First-principles data

Task: estimate the PBEsol+D4+SOC result for Na2ThSb2 [P-3m1].
Answer: min. optical phonon freq. at Γ (imag. as negative) 94.58 cm-1

Q: What does PBEsol give for Rb3TaSe2Po2 [Fmm2]?
A: The directionally averaged hole effective mass (harmonic mean) is 0.768 m_0.

Q: What does PBEsol give for TiNb2TaC4 [P3m1]?
A: The min. optical phonon freq. at Γ (imag. as negative) is 96.42 cm-1.

Task: estimate the PBEsol result for PbZnAg2Te4 [I-42m] (at 1 GPa).
Answer: min. optical phonon freq. at Γ (imag. as negative) 29.18 cm-1

Q: What does PBEsol give for AuAgCu [Imm2] (remark: without LO-TO splitting)?
A: The highest-frequency Γ mode without LO–TO splitting is 179 cm-1.

Q: What does PBEsol+DMFT give for Al2RhNi [Fm-3m]?
A: The largest local d moment surviving at long times in the paramagnet is 0.093 μB, the largest instantaneous d-shell magnetic moment is 1.088 μB and the ratio of the quasiparticle effective mass to the band mass is 1.182.

Q: What does r2SCAN+rVV10 give for SnMnSr2O6 [I4/m] (-2.4% biaxial strain in the (001) plane)?
A: The net magnetization is 0.3 μB per atom.

Q: What does WC give for AgCs2Cl [R3m] (remark: doubtful: it includes the strain energy of another functional's geometry)?
A: The E_form is -0.8 eV/atom.